crystal	symmetry	case	theory	lowest zone-center optical phonon frequency (negative if imaginary) [cm^-1]
AlBaCu2	R-3m, no. 166	+0.75% [0001] uniaxial strain	r2SCAN meta-GGA	53.63